Pb$_4$CdS$_4$Te in I4/m, #87, +1% [100] uniaxial strain, lateral dimensions fixed by HSE06 -> computed band gap E$_g$ 1.3 eV
cesium cadmium zinc arsenide (CsCdZn$_3$As$_3$) in Pmm2, #25 by HSE06 -> computed band gap E$_g$ 0.7 eV
Ta$_2$Nb$_2$Ru$_5$Co intermetallic in P$\bar{1}$, #2 by PBEsol (remark: doubtful: it relaxed to a cell whose proportions differ from the given one's by over 8%) -> aggregate compressional wave velocity V$_P$ 5.690 km s⁻¹, polycrystalline shear wave velocity 2.864 km s⁻¹, θ$_D$ from the mean sound velocity 389.6 K
Si2PN3 in P21, on the lattice of Ge2PN3 by r2SCAN -> hole effective mass (harmonic mean over directions) 0.750 m_0, median energy of optical excitations 5.899 eV
V5S4Se6 in P3m1, -3.6% uniaxial strain along [1-100], other dimensions held by rev-vdW-DF2 -> mean density of states in a window of roughly ±0.4 eV centred on E$_F$ 0.643 states/eV per atom, energy relative to the unstrained structure 12.76 meV per atom, uniaxial stress (tension positive) -6.279 GPa
barium copper oxide (BaCu$_2$O$_2$) in I4$_1$/amd, #141, +3% [001] uniaxial strain, lateral dimensions fixed by HSE06 -> computed band gap E$_g$ 2.9 eV
C$_{10}$H$_{10}$FeN$_4$O$_{10}$ in P$\bar{1}$, #2 by r2SCAN+rVV10 -> first-shell N bond distance (max.) 1.368 Å
hafnium titanium iron antimonide (HfTiFe$_3$Sb$_2$) in R3m, #160 by HSE06 -> computed band gap E$_g$ 1.7 eV
rubidium gold fluoride (RbAuF$_6$) in R$\bar{3}$, #148, +1% (0001) biaxial strain by vdW-DF-C09 -> computed band gap E$_g$ 1.9 eV
iron palladium selenide (FePd$_2$Se$_2$) in Ibam, #72 by PBEsol+DMFT -> largest long-lived d-shell local moment in the paramagnetic state 0.598 μB, largest unscreened (instantaneous) d-shell local moment 1.890 μB, quasiparticle mass renormalisation 1.642
C$_6$H$_{11}$NO$_2$ in P$\bar{1}$, #2, uniaxial [010] strain of +1.5% by PET-MAD-S 1.6+D3(BJ) (machine-learned potential) (remark: doubtful: a label or description may not fit the structure that was computed) -> uniaxial stress (tension positive) 0.115 GPa
Mo$_2$GaC MAX phase by optB86b-vdW -> mean density of states in a window of roughly ±0.2 eV centred on E$_F$ 0.579 states/eV per atom
CaNiBr6 in R-3 by r2SCAN (remark: doubtful) -> m$_e$* 2.34 m_0
palladium tin phosphide (Pd$_5$SnP) in P4/mmm, #123 by r2SCAN -> elastic stiffness c33 243.8 GPa, elastic stiffness c44 40.73 GPa, ν$_H$ 0.379, aggregate compressional wave velocity V$_P$ 4.747 km s⁻¹, polycrystalline shear wave velocity 2.095 km s⁻¹, θ$_D$ from the mean sound velocity 281.5 K
LaF2I in R-3m, -3% biaxial strain in the (0001) plane by r2SCAN+D3(BJ) -> energy relative to the unstrained structure 24.31 meV per atom, average in-plane normal stress (+ tensile, − compressive) -6.001 GPa
Li$_5$HCl$_4$ in I4/mmm, #139, uniaxial [110] strain of +2% by HSE06 -> computed minimum vertical band gap 5.813 eV, energy relative to the unstrained structure 0.728 meV per atom, uniaxial stress (tension positive) 0.776 GPa
C$_2$H$_6$Hg in P2$_1$/c, #14, at 1.5 gigapascals by PBEsol+D3(BJ) -> computed minimum vertical band gap 4.077 eV
Sr$_4$MgZn$_3$ intermetallic in Cmmm, #65 by r2SCAN -> volume per atom 31 Å3/atom
nickel copper indium antimonide (Ni$_5$Cu$_4$In$_2$Sb) in P3m1, #156 by MACE-MPA-0 (machine-learned potential) -> elastic stiffness c11 196.6 GPa, elastic stiffness c12 111.5 GPa, elastic stiffness c13 80.77 GPa, elastic stiffness c33 220.4 GPa, elastic stiffness c44 11.84 GPa
aluminum niobium oxide (Al$_3$NbO$_7$) in Pnma, #62 by PBEsol (remark: doubtful) -> m$_e$* 2.62 m_0
CuNi$_2$AuIn$_2$ intermetallic in Cmmm, #65, uniaxial [001] strain of +1.5% by PBEsol -> volume per atom 17 Å3/atom
Tl$_2$MnFCl$_3$ in Immm, #71 by PBEsol (remark: not the ground state) -> volume per atom 24 Å3/atom
HfSn$_3$S$_6$Se$_2$ in P3m1, #156 by PET-OMAD-S+D3(BJ) (machine-learned potential) -> bulk modulus B 44 GPa
BiAgSeTe in R-3m by BLYP -> m$_e$* 0.14 m_0